Computed values

DFT (r2SCAN) gives a 2D sheet of BiSb₂Te₄ [R3̄m] (1-layer-thick film) (remark: doubtful: it includes the strain energy of another functional's geometry) a formation energy of -0.1 eV/atom. DFT (PBEsol) predicts that Cs2SnCl4Br2 [I4/mmm] has a volume of 32 Å³/atom. TM predicts that phosphorus-site germanium in SnP₂O₆F₂ [P3̄] (1-in-6 replacement) has a net spin moment of the cell of 1 μB and a largest spin moment on one atom of 0.190 μB. r2SCAN+rVV10 predicts that Al₂MnWO₈ [Cmmm] has a calculated widest gap near the Fermi level of 1.064 eV and a calculated gap between filled and empty levels of 1.064 eV. GAM gives RuRh₃ [P6₃/mmc] (remark: doubtful: it includes the strain energy of another functional's geometry) a formation energy of 0.1 eV/atom. DFT-LDA gives the (100) surface of CsCdAs [P4/nmm] (6.9 Å film) a calculated smallest direct gap of 0.324 eV. DFT (PBEsol) predicts that Nb₂VMo(110) [F4̄3m] (4.5 Å thick) has a work function of 4.5 eV. r2SCAN+rVV10 gives NiCu₄(110) [I4/m] (7.9 Å thick) a work function of 4.5 eV. DFT (r2SCAN) predicts that a neutral vacant fluorine site (3-fold site) in CsMnF₄ [P4/n] (24-atom supercell, referenced to the pure elements) has a formation energy of 3.7 eV. OFR2 gives Pd₂AgZn [P4/mmm] a density of states within about 0.4 eV of the Fermi level of 0.258 states/eV per atom. r2SCAN+D3(BJ) gives zinc-site gallium in chalcopyrite ZnSnAs₂ (1-in-8 replacement) (remark: doubtful) a substitution energy of 0.6 eV. DFT (PBEsol) gives a neutral iridium antisite on the yttrium site in Y₂Ir₃Zn [R3̄m] (24 atoms per supercell) a density of states within about 0.4 eV of the Fermi level of 0.811 states/eV per atom. HISS gives the (001) surface of Li2O [P42/mnm] (4.6 Å film) an ionization energy of 6.2 eV. hybrid DFT (HSE06) gives a neutral native arsenic interstitial in In₃NPAs [Cm] (36 atoms per supercell) (remark: doubtful) a net spin moment of the cell of 0.500 μB and a largest spin moment on one atom of 0.075 μB. r2SCAN+D3(BJ)-ATM gives ordered CdS₀.₅Se₀.₅(100) [Pmmn] (5.8 Å thick) a work function of 5.0 eV. HSE12s predicts that the (010) surface of Zr2N2O [C2/m] (4.3 Å film) has an electron affinity of 1.9 eV. HISS predicts that LaRuIrAsP [C222₁] has a density of states within about 0.4 eV of the Fermi level of 0.300 states/eV per atom. hybrid DFT (HSE06) predicts that the (001) surface of LaAuIn [Pnma] (12.3 Å film) has a density of states within about 0.2 eV of the Fermi level of 0.411 states/eV per atom. SOGGA predicts that Pd substituting for Nb in WC-type NbN [P-6m2] (1 in 18) has a density of states within about 0.4 eV of the Fermi level of 0.200 states/eV per atom. optB88-vdW predicts that a neutral scandium antisite on the magnesium site in MgScCrS₄ [Imma] (28 atoms per supercell) has a net spin moment of the cell of 12.9 μB and a largest spin moment on one atom of 3.194 μB. PET-OMat-S (machine-learned potential) predicts that Sn₂Ge₂RuP₄ [P1] has a volume of 21 Å³/atom. DFT (r2SCAN) predicts that a neutral Ti vacancy (site 3 of 3) in HfTi5N4 [P-1] (30-atom cell) has a mean outward shift of the defect site's first shell of neighbours of 0.092 Å and a largest shift of a host atom of 0.155 Å. DFT (r2SCAN) predicts that Co₄PtNi(110) [Pmm2] (6.2 Å thick) has a calculated band gap of 0.0 eV. DFT (PBEsol) predicts that Nb₄CuGaC₂(112̄0) [P6̄m2] (7.8 Å thick) has a surface energy of 2.7 J/m2. hybrid DFT (HSE06) predicts that the (100) surface of CaAu2Al [Pnma] (3.7 Å film) (remark: doubtful) has a density of states within about 0.2 eV of the Fermi level of 0.479 states/eV per atom. vdW-DF-C09 predicts that CaYCu₂Ge₂ [P3̄m1] has a density of states within about 0.4 eV of the Fermi level of 0.502 states/eV per atom. HSE12s predicts that LaOH(110) [F4̄3m] (7.9 Å thick) has an ionization energy of 5.1 eV. DFT (r2SCAN) predicts that Mg₂Au₉Ag [P4/mmm] has a density of states within about 0.4 eV of the Fermi level of 0.276 states/eV per atom. DFT (PBEsol) gives ScZrN₂(112̄0) [R3̄m] (11.2 Å thick) a surface energy of 3.0 J/m2. PBEsol+SOC gives Bi₂FeAlO₆ [R3̄] (remark: not the ground state) a largest spin moment on one atom of 3.961 μB and a largest orbital moment on one atom, in size of 0.020 μB. DFT (PBEsol) predicts that Ti₄SnBiN₂ [P6̄m2] has an elastic constant C33 of 233.8 GPa, an elastic constant C44 of 75.34 GPa, a Poisson's ratio (Hill average) of 0.286, a longitudinal speed of sound in a polycrystal of 5.573 km/s, a transverse speed of sound in a polycrystal of 3.048 km/s and an elastic Debye temperature of 413.8 K. DFT (PBEsol) gives Sb substituting for Te in CdHg2SeTe2 [I-4m2] (1 in 10) (remark: doubtful) a net spin moment of the cell of 0.356 μB and a largest spin moment on one atom of 0.047 μB.